Si0.5Ge0.5(100)-(2×1), with one H on each dimer atom, reaction Ge-H* + PH2(tBu) → Ge-PH2* + isobutane (PH2(tBu) = (tert-butyl)phosphine), 1.22 nm² cell | HSE06-D3(BJ)//r²SCAN+rVV10 (remark: r2SCAN+rVV10 missed its lab check on barriers; a lower path may exist; a structure isn't fully relaxed; one random arrangement of the alloy) | ΔE‡ (from the adsorbed state) 3.04 eV | apparent barrier (transition state vs. separated reactants) 2.55 eV